Computed values

## cubic Laves phase MgZn2, v_Zn[0] defect, 24-atom cell, Mg-rich
PET-OMAD-S (machine-learned potential) results
formation energy: 0.31 eV

## rhombohedral BiFeO3 in R3c, no. 161, v_Bi[0] defect, 30-atom cell, from the pure elements
AM05 results
remark: doubtful: it includes the strain energy of another functional's geometry
formation energy: 3.68 eV

## trigonal Se in P3221, neutral Cu interstitial, 27-atom cell, from the pure elements
PBE+D4 results
remark: doubtful: it includes the strain energy of another functional's geometry
formation energy: 1.32 eV

## ordered ZnSe0.5Te0.5 in R3m, no. 160, Te_Se[0] defect, 28-atom cell, from the pure elements
LDA results
remark: doubtful: it includes the strain energy of another functional's geometry
formation energy: 0.29 eV